Computed values

compound, case, method, remark, "most-stable-site segregation energy, bulk MoSi₂ same-site reference, negative when bound [eV]"
aluminum incorporated on the molybdenum sublattice at the [11̄0]-axis (112) symmetric tilt grain boundary of C11b-phase MoSi₂, segregant areal density 1.22 nm^-2, RPBE, not checked against measurements, -1.13